Calculated properties

| compound | system | functional | remark | result |
|---|---|---|---|---|
| amorphous Ga-Zn oxide (Ga:Zn = 5:1) | O atom (bonded to 3 Ga; 3.31 Å from the defect) at an O vacancy (charge +2; the missing O was bonded to 2 Ga and 2 Zn; nearest metals Ga at 2.2 Å, Ga at 2.4 Å, Zn at 2.5 Å, Zn at 2.7 Å and Ga at 3.0 Å) | DFT (r2SCAN) | such values missed their lab check; a learned potential made the glass; includes a lasting rearrangement of the glass | NQCC C_Q for ¹⁷O 5.83 MHz; electric-field-gradient (EFG) asymmetry η 0.70 |
| amorphous 5:1:3 indium-gallium-zinc oxide | O atom (of a hydroxyl; neighbours In at 2.18 Å (which has 6 O), In at 2.19 Å (6 O), In at 2.27 Å (5 O); H at 0.984 Å; 0.98 Å from the defect) at interstitial H (charge +1; as a hydroxyl; nearest metals In at 2.3 Å, In at 2.5 Å, In at 2.6 Å, Ga at 2.6 Å and In at 3.2 Å) | LAK on r2SCAN geometries | such values missed their lab check; a learned potential made the glass | NQCC C_Q for ¹⁷O -5.33 MHz; electric-field-gradient (EFG) asymmetry η 0.34 |
| amorphous InGaZnO4 generated with a cooling rate of 3 K/ps | O atom (neighbours Ga at 1.91 Å (which has 5 O), In at 2.07 Å (5 O), In at 2.12 Å (5 O); 2.42 Å from the defect) at an O vacancy (charge +2; the missing O was bonded to 3 In and 1 Zn; nearest metals In at 2.2 Å, In at 2.3 Å, In at 2.6 Å, Zn at 2.7 Å and Ga at 3.1 Å) | HSE06 on r2SCAN geometries | such values missed their lab check; a learned potential made the glass | NQCC C_Q for ¹⁷O 6.58 MHz; electric-field-gradient (EFG) asymmetry η 0.08 |
| amorphous gallium zinc oxide with an atomic Ga:Zn ratio of 2:1 | O atom (bonded to 2 Ga and 1 Zn; 3.74 Å from the defect) at interstitial H (charge -1; as a hydroxyl; nearest metals Ga at 2.5 Å, Ga at 2.5 Å, Zn at 2.6 Å, Zn at 2.7 Å and Ga at 3.1 Å) | LAK on r2SCAN geometries | such values missed their lab check; a learned potential made the glass; metals trap two of the electrons, and in HSE06 such forms are almost never as stable as charge +1; includes a lasting rearrangement of the glass | NQCC C_Q for ¹⁷O 5.62 MHz |